{"compound": "GaAl7N7As", "space_group": "Pm, No. 6", "system": "Sc_{Al} (site 1 of 7), substituted fraction x = 1/14", "method": "DFT-PBEsol", "substitution energy [eV]": -0.61}
{"compound": "TiPd3Zn2", "space_group": "P4/mmm, No. 123", "system": "(101)-oriented surface, film 11.0 angstroms in thickness", "method": "DFT-r2SCAN", "work function Φ [eV]": 4.23}
{"compound": "Ni3Ti-type TiPt3", "system": "Mg_{Ti} (site 2 of 2), substituted fraction x = 1/12", "method": "DFT-r2SCAN", "DOS within ~0.4 eV of E_F [states/eV per atom]": 0.455}
{"compound": "BaV2F6", "space_group": "P-31m, No. 162", "system": "(10-11)-oriented surface, film 14.3 angstroms in thickness", "method": "HISS", "remark": "not the ground state", "calculated electronic band gap [eV]": 3.70}
{"compound": "Rh3Cu5", "space_group": "R-3m", "system": "neutral Rh vacancy, 32-atom cell, Rh-rich", "method": "DFT-PBEsol", "defect formation energy [eV]": 1.31}
{"compound": "Sc3As2", "space_group": "Pnma, No. 62", "system": "(010)-oriented surface, film 5.8 angstroms in thickness", "method": "r2SCAN+D3(BJ)", "remark": "doubtful: it includes the strain energy of another functional's geometry", "surface energy γ [J/m^2]": 1.78}
{"compound": "ZrMoN2", "space_group": "Pnma, No. 62", "system": "(010)-oriented surface, film 4.5 angstroms in thickness", "method": "r2SCAN+SOC", "calculated electronic band gap [eV]": 0.00}
{"compound": "UNi2Al3", "space_group": "Cmmm, No. 65", "system": "La_{U}, substituted fraction x = 1/6", "method": "DFT-PBEsol", "DOS within ~0.4 eV of E_F [states/eV per atom]": 1.068, "spin polarization near E_F [%]": 8.60, "net spin magnetisation per cell [Bohr magnetons]": 1.641, "largest local spin magnetic moment μ_spin [Bohr magnetons]": 1.698}
{"compound": "C15 LaPt2", "space_group": "Fd-3m, No. 227", "system": "Ni_{Pt}, substituted fraction x = 1/16", "method": "DFT-r2SCAN", "a [Å]": 7.793, "average distance from the impurity site to the 6 nearest atoms [Å]": 2.672, "ΔV/V (per-atom volumes) [%]": -1.003}
{"compound": "Sc8InS4", "space_group": "I4/m, No. 87", "method": "DFT-HSE06", "DOS within ~0.4 eV of E_F [states/eV per atom]": 0.423}
{"compound": "HgZn2Te3", "space_group": "Cm, No. 8", "system": "Te_{Hg}⁰, vs. pure elements, 30 atoms/cell", "method": "DFT (LDA)", "remark": "doubtful: it includes the strain energy of another functional's geometry", "defect formation energy [eV]": 1.66}
{"compound": "MgTiIrRh", "space_group": "F-43m, No. 216", "system": "Ti_{Ir}⁰, simulation box of 32 atoms", "method": "DFT-PBEsol", "DOS within ~0.4 eV of E_F [states/eV per atom]": 0.459}
{"compound": "Co2Ni2Cu", "system": "(10-10) film, about 8 Å thick (on the ordered crystal's own axes), with Pd for the outermost Ni", "method": "HSE12s", "net magnetization [μB per atom]": 1.15}
{"compound": "orthorhombic calcium metagermanate perovskite", "system": "Sr_{Ca}, substituted fraction x = 1/8", "method": "DFT-r2SCAN", "calculated max. energy gap near E_F [eV]": 2.661, "calculated energy gap between occupied and unoccupied states [eV]": 2.661}
{"compound": "cubic double perovskite Cs2KInCl6", "method": "DFT-r2SCAN", "calculated smallest direct gap [eV]": 4.293}
{"compound": "Mn2Fe5Co", "space_group": "P3m1", "system": "(11-20) surface, 4.9 Å film", "method": "DFT-PBEsol", "remark": "doubtful: the cells may differ in a second way, such as a distortion that only some of them made, so their differences needn't come from the stated change", "net magnetization [μB per atom]": 1.57}
{"compound": "ZrVSb", "space_group": "I4/mmm, No. 139", "method": "BLYP", "calculated electronic band gap [eV]": 0.00}
{"compound": "Y6Rh5Cu", "space_group": "Cmmm", "system": "(010) surface, 7.2 Å film", "method": "DFT (LDA)", "remark": "doubtful", "DOS within ~0.2 eV of E_F [states/eV per atom]": 0.646}
{"compound": "Cs2TeCl4Br2", "space_group": "I4/mmm, No. 139", "method": "GW (G0W0@PBEsol)", "calculated smallest direct gap [eV]": 4.234}
{"compound": "NbVS5", "space_group": "P21/m", "method": "rVV10", "V/N [Å^3/atom]": 19.0}
{"compound": "TaFe", "space_group": "Pm-3m, No. 221", "system": "(110)-oriented surface, film 10.7 angstroms in thickness", "method": "DFT-PBEsol", "work function Φ [eV]": 4.53}
{"compound": "Sc3CoZn2", "space_group": "P4/mmm", "system": "(110) surface, 9.0 Å film", "method": "DFT-r2SCAN", "calculated electronic band gap [eV]": 0.00}
{"compound": "MgCd2ZnTe4", "space_group": "Pmm2, No. 25", "system": "V_{Mg}⁰, vs. pure elements, 32 atoms/cell", "method": "GAM", "remark": "doubtful: it includes the strain energy of another functional's geometry", "defect formation energy [eV]": 2.17}
{"compound": "TiRuSi", "space_group": "Pnma, No. 62", "system": "(100)-oriented surface, film 9.0 angstroms in thickness", "method": "DFT-r2SCAN", "DOS within ~0.2 eV of E_F [states/eV per atom]": 0.724}
{"compound": "Ti4Ni2P3", "space_group": "Amm2, No. 38", "method": "MACE-MPA-0 (machine-learned potential)", "V/N [Å^3/atom]": 13.2}
{"compound": "TiGeO4", "space_group": "Pmmm, No. 47", "method": "HISS", "calculated max. energy gap near E_F [eV]": 4.106, "calculated energy gap between occupied and unoccupied states [eV]": 4.106}
{"compound": "K3CrH6", "space_group": "Fm-3m, No. 225", "system": "(110)-oriented surface, film 5.9 angstroms in thickness", "method": "BLYP", "electron affinity [eV]": 0.50}
{"compound": "Sr3Au4Cu2", "space_group": "C2/m, No. 12", "system": "Mn_{Cu}, substituted fraction x = 1/6", "method": "PET-OMat-S (machine-learned potential)", "substitution energy [eV]": 0.87}
{"compound": "Ba2MnO4", "space_group": "I4/mmm, No. 139", "system": "Pb_{Ba}, substituted fraction x = 1/10", "method": "DFT-PBEsol", "remark": "not the ground state", "substitution energy [eV]": 3.73}
{"compound": "Rb2InBiBr4Cl2", "space_group": "P1, No. 1", "method": "SOGGA11-X", "remark": "doubtful: it includes the strain energy of another functional's geometry", "energy relative to the composition-weighted average of Rb2InBiCl6 and Rb2InBiBr6 in their R3 forms [meV/atom]": 1.314}
{"compound": "CuPbAsS3", "space_group": "Pmn21", "system": "P substituting for S (site 3 of 4), 1 in 12", "method": "BLYP", "calculated max. energy gap near E_F [eV]": 0.968, "calculated energy gap between occupied and unoccupied states [eV]": 0.000, "expt.": "undoped CuPbAsS3 (Pmn21): band gap 1.33 eV (295 K)"}
{"compound": "PdNi7Ge2Si6", "space_group": "Pm, No. 6", "system": "Ge_{Ni}⁰ (next to 2 Ni, 2 Pd and 6 Si), simulation box of 32 atoms", "method": "DFT-r2SCAN", "avg. 1NN radial relaxation around the defect (+ outward, − inward) [Å]": 0.099, "maximum host-atom displacement [Å]": 0.293}